r2SCAN run on YRh4Ga2Al (R-3m), Al_Rh^0 defect (14-fold site), 32 atoms per supercell, pure elements as reference finished: ΔEf = 1.41 eV
r2SCAN run on NiBi3 (Pnma), (010) surface, 4.1 Å film (remark: doubtful: the k-mesh, or the interpolation on it, may be too coarse) finished: work function = 4.06 eV